H-covered Si(111) with one adatom bound to each topmost Si, etch step (*Si)SiH2(OH) + HCl(g) → *SiH + SiH2Cl(OH)(g) (HCl breaking the last Si-Si back bond), 1.15 nm² cell by HSE06-D3(BJ)//r2SCAN+rVV10 (remark: not checked against measurements) => ΔE_ads prior to reaction (< 0 when bound) -0.34 eV, overall reaction energy (isolated reactants to isolated products) -0.61 eV, energy change on forming the adsorbed products from the separated reactants -0.92 eV, E_des of the gaseous product 0.31 eV
α-cristobalite SiO2(101) with 4.9 single silanols per nm², reaction O-Mo(NtBu)2(NMe2)* + H2S → O-Mo(NtBu)2(SH)* + HNMe2 (co-reactant's ligand exchange; following O-H* + Mo(NtBu)2(NMe2)2 → O-Mo(NtBu)2(NMe2)* + HNMe2; the grafted Mo is bonded to one O of the surface), 1.63 nm² cell by rev-vdW-DF2//r2SCAN+rVV10 (remark: not checked against measurements) => adsorption energy of the reactant before it reacts (negative values mean binding) -0.43 eV, reaction energy ΔE, separated reactants → separated products 0.09 eV, overall reaction energy at the best site found, separated reactants to separated products -0.20 eV, pre-desorption reaction energy, from separated reactants to adsorbed products -0.31 eV, desorption energy of the volatile product 0.40 eV
hydrogen-passivated Ge(100)-2×1 surface with one hydrogen atom on each dimer atom, etch step (*Ge)2(*GeH)GeH + HBr(g) → (*Ge)2(*GeH)GeBr + H2(g) (HBr replacing H), 1.28 nm² cell by rev-vdW-DF2//r2SCAN+rVV10 (remark: not checked against measurements) => ΔE_ads prior to reaction (< 0 when bound) -0.21 eV, overall reaction energy (isolated reactants to isolated products) -0.94 eV, energy change on forming the adsorbed products from the separated reactants -0.98 eV, E_des of the gaseous product 0.04 eV
clean Si(001)-2×1, reaction PH3(g) → PH2* + H* (dissociative adsorption) at neighbouring atoms of two dimers in one row (bare Ge and bare Ge), 2.36 nm² cell by HSE06-D3(BJ)//r2SCAN+rVV10 (remark: not checked against measurements; the adsorbed state is at another site) => adsorption energy of the reactant before it reacts (negative values mean binding) -1.41 eV
pristine monoclinic HfO2(-111), etch step *HfBr + HBr(g) → *HfBr-Br + H (on 1 O) (HBr splitting its H-Br bond; once the site has reacted with 1 HBr), 1.31 nm² cell by RPBE//r2SCAN+rVV10 (remark: not checked against measurements) => ΔE_ads before reaction (negative if bound) -0.18 eV
hydroxylated rutile SnO2(110), with 4.7 terminal OH and 4.7 bridging OH per nm², reaction OH* + MeSO3H → O3SMe* + H2O (surface group's replacement), 1.29 nm² cell by rev-vdW-DF2//r2SCAN+rVV10 (remark: not checked against measurements; sensitive to the slab's thickness) => adsorption energy of the reactant before it reacts (negative values mean binding) -0.76 eV, reaction energy ΔE, separated reactants → separated products -0.49 eV, overall reaction energy at the best site found, separated reactants to separated products -0.59 eV, pre-desorption reaction energy, from separated reactants to adsorbed products -1.05 eV, desorption energy of the volatile product 0.57 eV
AlN(10-10) with each surface Al terminated by one F and each surface N by one H, etch step *AlF + HF(g) → *AlF-F + H (on 1 N) (HF splitting its H-F bond), 0.93 nm² cell by RPBE//r2SCAN+rVV10 (remark: not checked against measurements) => ΔE_ads prior to reaction (< 0 when bound) -0.15 eV, E(product) − E(separated reactants) 0.70 eV
fluorinated β-phase Ga2O3(010) with 11.6 F per square nanometre, ligand transfer F* + AlCl(CH3)2 → CH3* + AlFCl(CH3), which hands CH3 to a top Ga atom (originally bonded to 3 F and 2 O; already with 1 CH3 in place of as many F), 1.37 nm² cell by r2SCAN+rVV10 (remark: not checked against measurements; the surface is metastable, as it has a lower form) => ΔE_ads before reaction (negative if bound) -2.20 eV, energy of the adsorbed product state with respect to the separated reactants -0.77 eV
HfOF2 (amorphous), ligand transfer F* + Hhfac → hfac* + HF, which hands hfac to a top Hf atom (originally bonded to 6 F), 1.39 nm² cell by ωB97M-V//r2SCAN+rVV10 (remark: not checked against measurements; one site of one small amorphous model) => ΔE_ads before reaction (negative if bound) -1.81 eV, overall reaction energy, separated reactants to separated products -0.15 eV, energy of the adsorbed product state with respect to the separated reactants -0.67 eV, energy to desorb the gaseous product 0.52 eV, reaction energy from the separated reactants to the separated products, in the surface's lowest form found -0.39 eV
β-Si3N4(0001) with 6.0 NH2 and 6.0 NH per nm², etch step (*N)2SiF2 + NH3(g) → (*N)SiF2(NH2) + *NH (NH3 breaking the Si-N back bond; once the site has reacted with 1 HF; the site also has a dative bond to *NH2), 1.50 nm² cell by rev-vdW-DF2//r2SCAN+rVV10 (remark: not checked against measurements) => ΔE_ads before reaction (negative if bound) -0.41 eV
4H-SiC(0001), otherwise H-terminated, reaction C3H8(g) → CH(CH3)2* + H* (dissociative adsorption) at two neighbouring top atoms (bare Si and bare Si), 0.98 nm² cell by RPBE//r2SCAN+rVV10 (remark: not checked against measurements; its electronic state is in doubt) => adsorption energy of the reactant before it reacts (negative values mean binding) 0.13 eV, energy of the product relative to the separated reactants -1.33 eV